Calculated properties

compound, case, theory, remark, result
bare Co(0001), "C atom (in C4H9S; bonded to 3 H and C) of reacted BuSH (split into C4H9S (on Co) and H (on Co)), coverage 1.19 per nm²", RPBE ΔSCF on r2SCAN+rVV10 geometries, not checked against measurements; other products may be lower; the hole is probably overscreened in this small cell, "core-level C 1s binding-energy shift (relative to C bonded to 3 H and C in gaseous BuSH, after adding the adsorbate-free surface's work function) -1.22 eV"
NH₂/NH-terminated β-Si₃N₄(0001) with 6.0 NH₂ nm⁻² and 6.0 NH nm⁻², "surface Si atom (bonded to 3 N, and to Si of the adsorbate; 1.4 Å below the adsorbate-free surface's top heavy atom) beside reacted SiCl2 (turned into Cl2H2NSi (with NH2 from the slab, on Si)), coverage 0.67 per nm²", r2SCAN on r2SCAN+rVV10 geometries, other products may be lower, "Bader charge of Si (ground state) 2.73 e; Bader charge of Si (with the core hole, counting its charge) 1.98 e"
Si, "O diffusing interstitially, path: the lowest for long-range travel, charge 0", DD-r2SCAN, -, migration barrier 2.61 eV
thermal ALD of rhodium on Rh(111) with [RhCl(CO)₂]2 as the precursor and N₂O as the co-reactant, "doses: 10 Pa for 2 s then 100 Pa for 10 s, with 5 s purges", a mean-field microkinetic model on rev-vdW-DF2 (worse than guessing on published processes), "this model missed its lab check; the model has no sink for the precursor's carbon, so any that stays limits growth; no growth of Rh; that may be false, as this functional puts deposition too far uphill; not yet steady", net Rh growth per cycle (200 °C) 0.040 atoms/nm²
T-phase (P42/nmc) ZrO₂ (101) film with 5 layers of metal ions and vacuum on both sides, "indexed on a 3.6 × 3.6 × 5.2 Å cell, with 1 × (3 O replaced by 2 N) on each face per 45 Å² cell", r2SCAN+rVV10, not checked against measurements; it may have no barrier to the lower form; only metastable, change from the bulk in the spacing between cation layers 1 and 2 (counted from the face with the higher vacuum level) -1.1 %; change from the bulk in the spacing between cation layers 2 and 3 (counted from the face with the higher vacuum level) 2.0 %; change from the bulk in the spacing between cation layers 3 and 4 (counted from the face with the higher vacuum level) 2.6 %; change from the bulk in the spacing between cation layers 4 and 5 (counted from the face with the higher vacuum level) -2.6 %
gaseous FeCp(CO)2, name: dicarbonyl(cyclopentadienyl)iron, PBE0-D3(BJ)//ωB97X-D3(BJ), not checked against measurements, vertical ionization energy 7.39 eV
GaAs, "Va_As, charge +3, atom: As with 4 Ga at 2.39 to 2.50 Å, 4.1 Å from the defect", r2SCAN, -, Bader charge of As (ground state) -0.65 e; change in the Bader charge of As (from the perfect crystal) 0.02 e
unsupported 8-cation-layer (111) slab cleaved from ferroelectric o-Hf₀.₅Zr₀.₅O₂ (Pca21), "polar axis c, Hf and Zr in alternate planes, bare", r2SCAN+rVV10, not checked against measurements, mean cation Bader charge in cation layer 1 (counted from the polarization's positive face) 2.64 e; mean cation Bader charge in cation layer 2 (counted from the polarization's positive face) 2.67 e; mean cation Bader charge in cation layer 3 (counted from the polarization's positive face) 2.67 e; mean cation Bader charge in cation layer 4 (counted from the polarization's positive face) 2.67 e; mean cation Bader charge in cation layer 5 (counted from the polarization's positive face) 2.67 e; mean cation Bader charge in cation layer 6 (counted from the polarization's positive face) 2.67 e
H₃PO₄-assisted Si-O hydrolysis step in aqueous etching of SiO₂ (modeled by the Si(OH)₃-OSiH₃ cluster), "3 further explicit waters, etchant at 1 mol/L, associative path", LC-ωPBE-D3(BJ)/SMD//B3LYP-D4, this method missed its lab check; the change with temperature is unreliable, "log10 of the Eyring rate per bond in s⁻¹ (80 °C, 1 mol/L of etchant) -1.3; log10 of the Eyring rate per bond in s⁻¹ (160 °C, 1 mol/L of etchant) -0.8"
second intermediate in the aqueous cleavage of the Ge-Ge bond of Ge(GeH3)2F-GeH3 (a cluster model of germanium) by F⁻, "3 further explicit waters, etchant at 1 mol/L, associative path; at this point: with the bond broken and a new group on the center", B3LYP-D4/C-PCM, -, Ge-Ge distance (bond to the leaving group) 4.180 Å; Ge-O distance (new bond) 2.530 Å; angle between the new bond and the bond to the leaving group 87 degrees
reaction of HF with GeH(GeH₃)₂–SiH₃ (model compound for SiGe) that cleaves the Ge–Si linkage in aqueous solution, "3 further explicit waters, etchant at 1 mol/L, direct path with no adduct", ωB97M-V/SMD//B3LYP-D4, this method missed its lab check; ωB97M-V's barriers for Ge and SiGe are far above those from measured etch rates, gas-phase electronic part of the Gibbs energy barrier at 25 °C 224.6 kJ/mol; continuum solvation part of the Gibbs energy barrier at 25 °C -68.3 kJ/mol; zero-point part of the Gibbs energy barrier at 25 °C -6.3 kJ/mol; thermal enthalpy part of the Gibbs energy barrier at 25 °C 3.3 kJ/mol; entropic (-TΔS) part of the Gibbs energy barrier at 25 °C 45.2 kJ/mol
gas-phase dissociative ionization e⁻ + SiCl(OMe)3 → SiCl(OMe)2 + OCH3⁺ (rearranged) + 2 e⁻, -, PBE0-D3(BJ)//ωB97X-D3(BJ), not checked against measurements, thermochemical threshold energy at 0 K 12.30 eV
SnFCl₂⁻ formation by electron attachment to gas-phase SnFCl₃ with loss of a neutral chlorine atom, -, B2GP-PLYP-D3(BJ)//ωB97X-D3(BJ), not checked against measurements, thermochemical threshold energy at 0 K -0.64 eV
the reaction Ir(cyclo[C(CH2)CHCHCHCH])(chd)* → Ir(chd)* + cyclo[C(CH2)CHCHCHCH]* on Ir(211), "chd: 1,3-cyclohexadiene", harmonic transition-state theory on RPBE//rev-vdW-DF2, a pose with a barely broken bond is lower; an earlier saddle may be higher, log10 of the forward rate constant in s⁻¹ (200 °C) 12.3; log10 of the forward rate constant in s⁻¹ (300 °C) 12.5; log10 of the forward rate constant in s⁻¹ (400 °C) 12.7
oxidation of the Si-Si bond in the silicon cluster model Si(SiH₃)₂(OH)-SiH₃ by H₂O₂ in aqueous solution, "2 further explicit waters, etchant at 1 mol/L, multistep oxidation", r2SCAN-D4/SMD//B3LYP-D4, "this method missed its lab check; in ωB97M-V/SMD it lies below a neighboring minimum, so is no barrier from that side", "Gibbs energy of the first transition state relative to the separated reactants (Si-O forms and 2 H transfers, 25 °C) 69.7 kJ/mol"
C-substituted anatase TiO₂ (1 C on Ti sites per 8 formula units), "stress-free, space group P1, the ideal anatase cell's axes a ≤ b", r2SCAN+rVV10, "not checked against measurements; the cell is polar, so this may be a frozen ferroelectric's response; includes local shifts around the defects", ionic polarization from formal charges 32.0 μC/cm²
Cl substituting for Ru at the metastable form of the coincidence interface of RuAl(110) with O-terminated α-quartz SiO2(0001), "substituting for Ru on the interface plane, one solute atom per 1.26 nm², matched at 10:6 surface cells, rotated by 0°, SiO2 strained by 1.1% and -1%", r2SCAN, "not checked against measurements; an idealized interface, with no sites tried inside the SiO2; the partner has distorted; the clean interface may be only metastable; a lower, rearranged form isn't counted; the host has moments that may be an artifact; the interface was relaxed in a higher electronic state; the solute relaxes over 1 Å off that site", segregation energy from a substitutional site in bulk RuAl (negative if bound) -4.22 eV
gas-phase reaction WO2I2 + SiH4 → WO2HI + SiH3I, -, CCSD(T)//PBE0-D3(BJ), not checked against measurements, "activation enthalpy at 298 K (one step, from separated reactants) 115.8 kJ/mol"
4H-SiC(0001) with single-bilayer steps and hydrogen passivation everywhere but the reaction site, "reaction PH3(g) → PH2* + H* (dissociative adsorption; PH2 goes to the Si atom and H to the C atom) at an atom of a step's edge and a top atom bonded to it (bare C and bare Si), 2.62 nm² cell", HSE06-D3(BJ)//r2SCAN+rVV10, r2SCAN+rVV10 missed its lab check on barriers, activation barrier (from the adsorbed state) 0.70 eV; transition-state energy (relative to the separated reactants) -0.54 eV; reverse barrier 2.81 eV
an adatom of Na on free-standing monolayer 1T-HfS2, -, HSE06, "a shallow level, mostly set by the cell's size; depends on the cell's size; such values missed their lab check", transition level above valence band (+1/0) 1.92 eV; transition level below conduction band (+1/0) 0.26 eV; transition level relative to the vacuum level (+1/0) -5.13 eV
Si in place of one Al atom in the top plane of the Al/Co-terminated CoAl(110) surface, -, rev-vdW-DF2, this method missed its lab check on pure metals, "substitution energy (Si taken from solid Si, Al returned to solid Al) -0.31 eV; segregation energy (from the like site 4.1 Å deep, negative if this site is favored) -0.23 eV"
TiN(111) with NH adsorbed at 100% of the lattice positions that the next N atoms would occupy, "adsorbed product of the step N-H* + TiCl4 → N-TiCl3* + HCl, coverage 1.08 per nm²", r2SCAN on r2SCAN+rVV10 geometries, an idealized termination; the product may have lower forms, work function with the adsorbate 5.38 eV
the gas-phase reaction ZnEt2(NCMe) → ZnEt2 + MeCN, NCMe: acetonitrile, ωB97M-V//PBE0-D3(BJ), not checked against measurements; a ligand is only loosely held, bond dissociation enthalpy at 298 K 19.1 kJ/mol; Gibbs energy of reaction at 298 K and 1 bar -14 kJ/mol; Gibbs energy of reaction at 500 K and 1 bar -42 kJ/mol; Gibbs energy of reaction at 700 K and 1 bar -69 kJ/mol
gaseous MgCl(SH), name: chloro(sulfanyl)magnesium, ωB97X-D3(BJ), -, harmonic wavenumber (mode 1 of 6 in ascending order) 98 cm-1; harmonic wavenumber (mode 2 of 6 in ascending order) 109 cm-1; harmonic wavenumber (mode 3 of 6 in ascending order) 316 cm-1; harmonic wavenumber (mode 4 of 6 in ascending order) 542 cm-1; harmonic wavenumber (mode 5 of 6 in ascending order) 608 cm-1; harmonic wavenumber (mode 6 of 6 in ascending order) 2740 cm-1